Computed values

r²SCAN gives YbCrO3 (Pnma) a net magnetic moment μ of 0.00 Bohr magnetons per atom.